Calculated properties

Crystal, Space group, Case, Method, Remark, Result
conversion of MoI4(g) + 2 H2(g) into elemental Mo(s) + 4 HI(g), -, -, rev-vdW-DF2, "this method missed its lab check, putting depositions too far uphill", electronic reaction energy 0.94 eV; reaction free energy with each gas at 1 bar (200 °C) 0.20 eV; reaction free energy with each gas at 1 bar (300 °C) 0.07 eV; reaction free energy with each gas at 1 bar (400 °C) -0.06 eV
gaseous NiCpH⁻, -, "doublet, anion of: (cyclopentadienyl)hydridonickel", ωB97X-D3(BJ), -, shortest Ni-C distance (center to ligand) 2.134 Å; longest Ni-C distance (center to ligand) 2.528 Å; Ni-H distance (center to ligand) 1.582 Å; Cp-Ni-H angle 158 degrees
2×1-reconstructed clean Ge(001), -, "reaction Si2H6(g) → Si2H5* + H* (dissociative adsorption) at the two atoms of one dimer (bare Ge and bare Ge), 2.56 nm² cell", RPBE//r2SCAN+rVV10, not checked against measurements, adsorption energy before reaction (negative if bound) 0.39 eV; reaction energy (from the separated reactants to the product) -0.78 eV
Si–F bond scission via acid hydrolysis with H3O⁺(aq) in the post-halogen-etch silicon model cluster Si(SiH3)3–F, -, "3 further explicit waters, etchant at 1 mol/L, direct path with no adduct", ωB97M-V/SMD//B3LYP-D4, "this method missed its lab check; the change with temperature is unreliable; a structure keeps a stray imaginary mode; rough, as its top isn't a saddle; probably too high, as the hydronium must stay beside the bond", "Gibbs energy barrier at 80 °C (largest rise from the reactants or any minimum reached first) 101.3 kJ/mol; log10 of the Eyring rate per bond in s⁻¹ (80 °C, 1 mol/L of etchant) -2.1; Gibbs energy barrier at 160 °C (largest rise from the reactants or any minimum reached first) 115.9 kJ/mol; log10 of the Eyring rate per bond in s⁻¹ (160 °C, 1 mol/L of etchant) -1.0"
"W-doped SnO2 (P42/mnm, 2.08% of Sn sites substituted, 5.7×10²⁰ cm⁻³)", -, "periodic array of neutral dopants, at the undoped r2SCAN lattice, no spin-orbit coupling", LAK on r2SCAN geometries, not checked against measurements, "band velocity relative to the undoped band's (corrected for the array's band folding, at the Fermi surface) 0.98; spectral weight kept by the unfolded band (at the Fermi surface) 98 %; share of the band on W (at the Fermi surface) 0.3 %; share of the band on the replaced atom before doping (at the Fermi surface) 1.2 %"
R-stacked bilayer MoSe2 sliding from the AbA BcB to the AbA CaC configuration, -, "at +2% biaxial strain, sites lettered from the bottom, anions in capitals", rev-vdW-DF2, not checked against measurements; sensitive to the choice of valence shells, interlayer binding energy 22.34 meV/Å²; sliding barrier 19.08 meV per unit cell; sliding barrier per area 1.952 meV/Å²; peak interlayer shear stress 511 MPa
homogeneous gas reaction NbF5 + H → NbF4 + HF (abstraction by H), -, -, PBE0-D3(BJ)//ωB97X-D3(BJ), the same calculation in ωB97M-V missed its lab check on transition metals' reaction enthalpies, reaction enthalpy at 298 K -46.5 kJ/mol
SiC, "P6_3mc, #186", "hydrogen interstitial at the 90-degree C-core basal-plane Shockley partial, 4H polytype, Burgers vector 1/3⟨1-100⟩, line along ⟨11-20⟩, glide plane (0001), core structure: glide set, with the double-period reconstruction, one defect per 12.3 Å of line", DFT (r2SCAN), -, "distance from H to its nearest atom (in the bulk, charge +1) 1.11 Å; Löwdin charge of H (in the bulk, charge +1) 0.27 e"